First-principles data

| Compound | Symmetry | Functional | Result |
|---|---|---|---|
| NbV2Rh3 | P4/mmm | PBEsol | basal-plane ρλ 5.256 10⁻¹⁶ Ω m²; ρλ figure of merit for c-axis transport 7.909 10⁻¹⁶ Ω m²; ν (Hill average) 0.323; longitudinal acoustic velocity (polycrystalline average) 6.209 km s⁻¹; v_t (polycrystal) 3.174 km s⁻¹; elastic Debye temperature θ_D 440.4 K |
| tetragonal WRu2Ga | No. 123 | r2SCAN | basal-plane ρλ 6.395 10⁻¹⁶ Ω m²; ρλ figure of merit for c-axis transport 51.51 10⁻¹⁶ Ω m² |
| hexagonal Ni2SnSb | No. 187 | r2SCAN | basal-plane ρλ 8.124 10⁻¹⁶ Ω m²; ρλ figure of merit for c-axis transport 15.90 10⁻¹⁶ Ω m² |
| BaCo2B2 | I4/mmm | PBEsol | basal-plane ρλ 17.51 10⁻¹⁶ Ω m²; ρλ figure of merit for c-axis transport 29.05 10⁻¹⁶ Ω m²; ν (Hill average) 0.260; longitudinal acoustic velocity (polycrystalline average) 5.438 km s⁻¹; v_t (polycrystal) 3.095 km s⁻¹; elastic Debye temperature θ_D 419.9 K |